Computed values

When tetragonal Cu2Mn2AsPb (#99) is calculated with SevenNet-l3i5 (machine-learned potential), the stiffness matrix element C44 is 16.93 GPa.
When Ru4Ge3Si (R3) is calculated with PET-MAD-S 1.6 (machine-learned potential), the stiffness matrix element C44 is 57.01 GPa.
We ran MACE-MPA-0 (machine-learned potential) on rhombohedral HfNbO4 (#166) and found that its stiffness matrix element C44 is 154.6 GPa, its isotropic Poisson ratio (VRH) is 0.345, its v_L (polycrystal) is 6.806 km s⁻¹, its polycrystalline shear wave velocity is 3.310 km s⁻¹ and its Debye temperature from elastic wave velocities is 501.4 K.
We ran EAM (force field) on hexagonal PtAg (#194) and found that its stiffness matrix element C44 is 39.41 GPa, its isotropic Poisson ratio (VRH) is 0.368, its v_L (polycrystal) is 3.932 km s⁻¹, its polycrystalline shear wave velocity is 1.797 km s⁻¹ and its Debye temperature from elastic wave velocities is 242.5 K.
When cubic Li3SrGaTe4 (#215) is calculated with PBEsol, the stiffness matrix element C44 is 8.25 GPa.
We ran SevenNet-0+D3(BJ) (machine-learned potential) on trigonal Bi4Sb2Te5Se (#156) and found that its stiffness matrix element C44 is 17.91 GPa.
When trigonal Co3PdCu2 (#156) is calculated with MACE-MPA-0 (machine-learned potential), the stiffness matrix element C44 is 68.03 GPa, the isotropic Poisson ratio (VRH) is 0.292, the v_L (polycrystal) is 5.358 km s⁻¹, the polycrystalline shear wave velocity is 2.904 km s⁻¹ and the Debye temperature from elastic wave velocities is 419.2 K.
When rhombohedral YScGa2N4 (#166) is calculated with PET-OMAD-S+D3(BJ) (machine-learned potential), the stiffness matrix element C44 is 71.69 GPa, the isotropic Poisson ratio (VRH) is 0.331, the v_L (polycrystal) is 6.986 km s⁻¹, the polycrystalline shear wave velocity is 3.511 km s⁻¹ and the Debye temperature from elastic wave velocities is 531.0 K.
We ran PBE on rock-salt yttrium monotelluride and found that its stiffness matrix element C44 is 7.26 GPa.
When rhombohedral KSbO2 (#166) is calculated with SevenNet-0 (machine-learned potential), the stiffness matrix element C44 is 22.10 GPa, the isotropic Poisson ratio (VRH) is 0.276, the v_L (polycrystal) is 4.435 km s⁻¹, the polycrystalline shear wave velocity is 2.468 km s⁻¹ and the Debye temperature from elastic wave velocities is 318.4 K.
When tetragonal Hf2GeSiSe2 (#115) is calculated with PBEsol, the stiffness matrix element C44 is 92.46 GPa.
When trigonal Cu2InGaO4 (#164) is calculated with PBEsol, the stiffness matrix element C44 is 22.61 GPa, the isotropic Poisson ratio (VRH) is 0.364, the v_L (polycrystal) is 5.674 km s⁻¹, the polycrystalline shear wave velocity is 2.624 km s⁻¹ and the Debye temperature from elastic wave velocities is 381.2 K.
We ran SevenNet-l3i5 (machine-learned potential) on trigonal Hg2Mg2S3Se (#156) and found that its stiffness matrix element C44 is 13.60 GPa, its isotropic Poisson ratio (VRH) is 0.353, its v_L (polycrystal) is 3.733 km s⁻¹, its polycrystalline shear wave velocity is 1.780 km s⁻¹ and its Debye temperature from elastic wave velocities is 200.9 K.
When Au2HgInSn (P-6m2) is calculated with MACE-MPA-0 (machine-learned potential), the stiffness matrix element C44 is 10.38 GPa.
When MgHgS2 (R3m) is calculated with PET-MAD-S 1.6 (machine-learned potential), the stiffness matrix element C44 is 14.89 GPa, the isotropic Poisson ratio (VRH) is 0.369, the v_L (polycrystal) is 3.968 km s⁻¹, the polycrystalline shear wave velocity is 1.806 km s⁻¹ and the Debye temperature from elastic wave velocities is 209.1 K.
When tetragonal Ge3C (#115) is calculated with GFN1-xTB (tight binding), the stiffness matrix element C44 is 50.10 GPa, the isotropic Poisson ratio (VRH) is 0.291, the Vickers hardness predicted by an empirical model is 7.029 GPa, the v_L (polycrystal) is 5.495 km s⁻¹, the polycrystalline shear wave velocity is 2.986 km s⁻¹ and the Debye temperature from elastic wave velocities is 376.5 K.
We ran MACE-MPA-0 (machine-learned potential) on trigonal Pt2HgS3 (#164) and found that its stiffness matrix element C44 is 0.93 GPa and its isotropic Poisson ratio (VRH) is 0.416.
When rhombohedral BiIn2GaO6 (#146) is calculated with MACE-MPA-0+D3(BJ) (machine-learned potential), the stiffness matrix element C44 is 55.49 GPa, the isotropic Poisson ratio (VRH) is 0.320, the v_L (polycrystal) is 5.298 km s⁻¹, the polycrystalline shear wave velocity is 2.725 km s⁻¹ and the Debye temperature from elastic wave velocities is 388.9 K.
We ran PET-MAD-S 1.6 (machine-learned potential) on hexagonal BaBi2 (#191) and found that its stiffness matrix element C44 is 7.95 GPa, its isotropic Poisson ratio (VRH) is 0.349, its v_L (polycrystal) is 2.295 km s⁻¹, its polycrystalline shear wave velocity is 1.106 km s⁻¹ and its Debye temperature from elastic wave velocities is 108.1 K.
When rhombohedral KLaSTe (#160) is calculated with PET-OMat-S (machine-learned potential), the stiffness matrix element C44 is 16.58 GPa.
When hexagonal In2SeS (#187) is calculated with SevenNet-0+D3(BJ) (machine-learned potential), the stiffness matrix element C44 is 8.58 GPa.
We ran PET-OMat-S (machine-learned potential) on tetragonal V2SiN (#123) (remark: not the ground state) and found that its stiffness matrix element C44 is 31.95 GPa, its isotropic Poisson ratio (VRH) is 0.336, its v_L (polycrystal) is 7.372 km s⁻¹, its polycrystalline shear wave velocity is 3.666 km s⁻¹ and its Debye temperature from elastic wave velocities is 537.2 K.
Experimentally, InAs (F-43m) has a Poisson's ratio of 0.3, a longitudinal speed of sound of 4.35 km/s and a transverse speed of sound of 2.35 km/s. Experimentally, InAs (sphalerite, F-43m) has a Vickers hardness of 3.3 GPa and a Debye temperature of 249 K. We ran PET-OMAD-S (machine-learned potential) on WZ indium(III) arsenide and found that its stiffness matrix element C44 is 21.41 GPa, its isotropic Poisson ratio (VRH) is 0.299, its Vickers hardness predicted by an empirical model is 3.669 GPa, its v_L (polycrystal) is 3.900 km s⁻¹, its polycrystalline shear wave velocity is 2.088 km s⁻¹ and its Debye temperature from elastic wave velocities is 227.9 K.
When cubic LiPdCd2 (#225) (at 5 GPa) is calculated with rev-vdW-DF2, the stiffness matrix element C44 is 60.38 GPa and the isotropic Poisson ratio (VRH) is 0.381.